formula  system  method  remark  ¹⁷O quadrupole coupling constant (C_Q) [MHz]
amorphous InGaZnO4  O atom (bonded to 1 In, 1 Ga and 1 Zn; 2.50 Å from the defect) at an O vacancy holding two H (charge 0; as two H on metals; the missing O was bonded to 2 In, 1 Ga and 1 Zn; nearest metals In at 2.1 Å, Zn at 2.2 Å, Ga at 2.3 Å, In at 2.6 Å and Zn at 3.0 Å)  HSE06 on r2SCAN geometries  such values missed their lab check; a learned potential made the glass  4.09